Simulation summary

Formula & Case & Method & Remark & Result \\
\hline
N on O's site in amorphous In-Ga-Zn oxide (In:Ga:Zn = 1:2:1) & at an O site originally bonded to Ga at 1.88 Å, Zn at 2.03 Å, Zn at 2.12 Å, In at 2.32 Å & HISS & a learned potential made the glass; not checked against measurements, and a related check on crystals missed; a single hole may be bound too weakly; one site in one model & Ec − ε(+1/0) 1.72 eV; Ec − ε(0/-1) 1.93 eV; ε(+1/0) − Ev 1.90 eV; ε(0/-1) − Ev 1.70 eV \\
low-density amorphous InGaZnO4 (4.75 g/cm³) containing one interstitial O2 molecule & void-adjacent site where it sits as triplet O2 in charge state 0, neither O bonded to a metal & HISS & a learned potential made the glass; not checked against measurements, and a related check on crystals missed; one site in one model; includes a lasting rearrangement of the glass & Ec − ε(0/-2) 0.50 eV; Ec − ε(-1/-2) 0.20 eV \\
substitutional N at the O site in a-InGaZnO with In:Ga:Zn = 5:1:3 & O site, original bond lengths Ga–O 1.92 Å, Zn–O 2.14 Å, In–O 2.26 and 2.28 Å & DFT (r2SCAN) & a learned potential made the glass; not checked against measurements, and a related check on crystals missed; the RPA puts such levels lower in energy; one site in one model & Ec − ε(+1/-1) 0.60 eV \\
substitutional N at the O site in a-InGaZnO with In:Ga:Zn = 10:1:1 & in place of an O atom that had three In nearest neighbors at 2.07, 2.10 and 2.16 Å & HSE06 (relaxed in HSE06) & a learned potential made the glass; not checked against measurements, and a related check on crystals missed; one site in one model & Ec − ε(+1/0) 0.77 eV; Ec − ε(0/-1) -0.36 eV; ε(+1/-1) − Ev 1.97 eV; ε(+1/0) − Ev 1.41 eV; ε(0/-1) − Ev 2.54 eV \\
O interstitial in 1:3:2 (In:Ga:Zn) amorphous In-Ga-Zn oxide & site where the defect of charge 0 relaxes into a peroxide species, one O with Ga and Zn neighbors at 1.87 and 2.07 Å, its partner with In neighbors at 2.19 and 2.25 Å & DFT (r2SCAN) & a learned potential made the glass; not checked against measurements, and a related check on crystals missed; the RPA puts such levels lower in energy; one site in one model & Ec − ε(0/-2) 1.16 eV \\
interstitial oxygen in amorphous indium zinc oxide (In:Zn = 2:1) & at a site where it rests at charge 0 as a peroxide ion, with O bonded to In at 2.26 Å, In at 2.31 Å, In at 2.34 Å, and O bonded to In at 2.22 Å, In at 2.33 Å, Zn at 2.47 Å & DFT (r2SCAN) & a learned potential made the glass; not checked against measurements, and a related check on crystals missed; a single hole may be bound too weakly; one site in one model & Ec − ε(0/-1) 0.35 eV; Ec − ε(-1/-2) 0.63 eV; ε(0/-1) − Ev 0.59 eV; ε(-1/-2) − Ev 0.32 eV \\
N-doped amorphous In-Ga-O (one N_O, In:Ga = 3:1) & original O-site coordination: 1 Ga + 3 In at 2.01, 2.07, 2.08 and 2.28 Å, respectively & HSE06 (relaxed in HSE06) & a learned potential made the glass; not checked against measurements, and a related check on crystals missed; the RPA puts such levels lower in energy; one site in one model & Ec − ε(+1/-1) 0.60 eV \\
F-doped amorphous In-Ga-O (one F_O, In:Ga = 1:2) & oxygen site, original nearest neighbors: Ga 1.82 Å, In 2.10 Å, In 2.21 Å & HSE06 (relaxed in HSE06) & a learned potential made the glass; not checked against measurements; one site in one model; includes a lasting rearrangement of the glass & Ec − ε(+1/-1) -0.40 eV \\
substitutional Cl at the O site in a-InGaZnO with In:Ga:Zn = 2:1:1 & where the host O atom was bonded to Ga at 1.86 and 1.88 Å, to Zn at 2.10 Å and to In at 2.14 Å & hybrid DFT (HSE06) & a learned potential made the glass; not checked against measurements; one site in one model & Ec − ε(+1/-1) -1.33 eV \\
substitutional F at the O site in a-InGaZnO with In:Ga:Zn = 3:1:2 & O site, original bond lengths Zn–O 1.98 Å, Ga–O 2.01 Å, In–O 2.08 and 2.18 Å & DD-PBE0 & a learned potential made the glass; not checked against measurements; one site in one model; may include the glass's own relaxation & Ec − ε(+1/-1) -0.18 eV \\
interstitial O in amorphous In-Ga-Zn oxide (In:Ga:Zn = 5:1:6) & at a site where it rests at charge 0 as a peroxide ion, with O bonded to Zn at 2.15 Å, In at 2.26 Å, Zn at 2.45 Å, and O bonded to Zn at 2.01 Å, In at 2.23 Å, Ga at 2.32 Å & DFT (r2SCAN) & a learned potential made the glass; not checked against measurements, and a related check on crystals missed; the RPA puts such levels lower in energy; one site in one model & Ec − ε(0/-2) 0.30 eV \\
interstitial oxygen in amorphous indium gallium oxide (In:Ga = 1:5) & at a site where it rests at charge 0 as a peroxide ion, with O bonded to Ga at 1.88 Å, In at 2.13 Å, and O bonded to Ga at 1.86 Å & HSE06 (relaxed in HSE06) & a learned potential made the glass; not checked against measurements, and a related check on crystals missed; the RPA puts such levels lower in energy; one site in one model; includes a lasting rearrangement of the glass & Ec − ε(0/-2) 1.34 eV \\
interstitial oxygen in amorphous gallium zinc oxide (Ga:Zn = 5:1) & where at net charge 0 the defect is a peroxide dumbbell, its two O ends bound to Ga at 2.06/2.07 Å and 1.93/2.06 Å respectively & HSE06 (relaxed in HSE06) & a learned potential made the glass; not checked against measurements, and a related check on crystals missed; one site in one model & Ec − ε(0/-1) 1.09 eV; Ec − ε(-1/-2) 2.26 eV; ε(0/-2) − Ev 1.73 eV; ε(0/-1) − Ev 2.31 eV; ε(-1/-2) − Ev 1.14 eV \\
substitutional F at the O site in a-InGaZnO with In:Ga:Zn = 4:1:1 & site average & DD-PBE0 & a learned potential made the glass; not checked against measurements; some sites trap no further electrons; some of its traps are shallow in r2SCAN, and may ionise in a larger cell & Ec − ε(+1/-1) -0.90 eV \\
N on O's site in amorphous In-Ga-Zn oxide (In:Ga:Zn = 3:1:1) & at an O site originally bonded to In at 2.06 Å, In at 2.06 Å, In at 2.17 Å & DD-PBE0 & a learned potential made the glass; not checked against measurements, and a related check on crystals missed; one site in one model & Ec − ε(+1/-1) 0.86 eV; ε(+1/-1) − Ev 2.14 eV \\
self-localized holes in the peroxide configuration (q = +2) in an amorphous Ga-Zn-O network with 2 Ga to every 1 Zn & residing within a few Å of an O atom with states at the top of the valence band, original first shell: 1 Ga at 1.85 Å, 2 Zn at 1.91 and 1.94 Å & DFT (r2SCAN) & a learned potential made the glass; not checked against measurements, and a related check on crystals missed; one site in one model; the holes would rather be in the valence band & Ec − ε(+2/0) 2.45 eV; ε(+2/0) − Ev -0.40 eV \\
Y on N's site in free-standing monolayer h-BN & - & hybrid DFT (HSE06) & the electrons may not be bound; the same atoms are lower as another defect; the conduction band edge is a weakly bound state; such values missed their lab check & Ec − ε(0/-1) 1.08 eV \\
an O vacancy in amorphous In-Ga-Zn oxide (In:Ga:Zn = 3:2:1) & 174-atom sample no. 5 & HISS & a learned potential made the glass; not checked against measurements & EC − ε(+2/0) with each charge state at its lowest-energy site 0.27 eV \\
interstitial H in amorphous In-Ga oxide (In:Ga = 1:1) & 180-atom sample no. 3 & hybrid DFT (HSE06) & a learned potential made the glass; not checked against measurements; the RPA puts such levels lower in energy & thermodynamic transition level (+1/-1) below EC (most favorable site per charge state, only hydride configurations at q = -1) -1.09 eV; EC − ε(+1/-1) with each charge state at its lowest-energy site -0.69 eV \\
N-doped amorphous In-Zn-O (one N_O, In:Zn = 1:5) & at the oxygen site with four zinc nearest neighbours at 1.95, 1.96, 1.96 and 2.01 Å prior to defect formation & DD-PBE0 & a learned potential made the glass; not checked against measurements, and a related check on crystals missed; a single hole may be bound too weakly; one site in one model & Ec − ε(+1/0) 0.70 eV; Ec − ε(0/-1) 1.16 eV; ε(+1/0) − Ev 1.99 eV; ε(0/-1) − Ev 1.53 eV \\
Cl on O's site in amorphous Ga-Zn oxide (Ga:Zn = 1:5) & at an O site originally bonded to Ga at 1.84 Å, Zn at 1.96 Å, Zn at 2.06 Å, Zn at 2.15 Å & DD-PBE0 & a learned potential made the glass; not checked against measurements; one site in one model; the ion has left its site, so it's more like an interstitial near a neutral vacancy & Ec − ε(+1/-1) 0.48 eV \\
interstitial oxygen in amorphous gallium zinc oxide (Ga:Zn = 1:1) & site forming a peroxide O–O dimer in charge state 0, first O bound to Zn (1.96 Å) and Zn (1.98 Å), second to Ga (1.91 Å) and Zn (2.17 Å) & HSE06 (relaxed in HSE06) & a learned potential made the glass; not checked against measurements, and a related check on crystals missed; one site in one model & Ec − ε(0/-1) 1.09 eV; Ec − ε(-1/-2) 1.54 eV; ε(0/-2) − Ev 1.88 eV; ε(0/-1) − Ev 2.10 eV; ε(-1/-2) − Ev 1.66 eV \\
interstitial O in non-crystalline Ga2O3 & where at net charge 0 the defect is a peroxide dumbbell, its two O ends bound to Ga at 1.88/2.15 Å and 1.98/2.08 Å respectively & HISS & a learned potential made the glass; not checked against measurements, and a related check on crystals missed; one site in one model & Ec − ε(0/-2) 2.31 eV; ε(0/-2) − Ev 2.17 eV \\
interstitial H in amorphous In-Ga oxide (In:Ga = 2:1) & 180-atom sample no. 8 & HSE06 (relaxed in HSE06) & a learned potential made the glass; not checked against measurements; the RPA puts such levels lower in energy & thermodynamic transition level (+1/-1) below EC (most favorable site per charge state, only hydride configurations at q = -1) -1.23 eV; EC − ε(+1/-1) with each charge state at its lowest-energy site -0.86 eV \\